Task: estimate the HSE06 hybrid DFT result for CsAuSe (Cmcm).
Answer: calculated direct band gap 2.84 eV

Q: What does HSE06 hybrid DFT give for orthorhombic Ga2AsSeBr (Pmn21)?
A: The calculated direct band gap is 2.10 eV.

Q: What does HSE06 hybrid DFT give for LaF3 (R-3c)?
A: The calculated direct band gap is 8.79 eV.
In experiments on LaF3 (P-3c1), the band gap is 9.7 eV.

Task: estimate the HSE06 hybrid DFT result for monoclinic TlGe3TeI5 (Pm).
Answer: calculated direct band gap 2.05 eV

Task: estimate the PBE0 result for Na2HfF6 (P-31m).
Answer: calculated direct band gap 10.39 eV and crystal density 4.42 g/cm³

Task: estimate the r2SCAN meta-GGA result for rhombohedral USr3KO6 (R-3c).
Answer: calculated direct band gap 2.05 eV

Q: What does r2SCAN+rVV10 give for KBC4N4 (I41/a)?
A: The calculated direct band gap is 6.59 eV.

Q: What does HSE06 hybrid DFT give for trigonal Pb2BaCl6 (P31m)?
A: The calculated direct band gap is 4.08 eV.

Task: estimate the r2SCAN+U result for wurtzite manganese(II) oxide (P63mc).
Answer: calculated direct band gap 1.12 eV

Q: What does HSE06 hybrid DFT give for K3BaHTe2 (I4mm)?
A: The calculated direct band gap is 2.69 eV.

Q: What does r2SCAN meta-GGA give for Si3P2 (C2/m)?
A: The calculated direct band gap is 1.61 eV.

Q: What does HSE06 hybrid DFT give for trigonal Pb2GeF6 (P31m)?
A: The calculated direct band gap is 3.68 eV.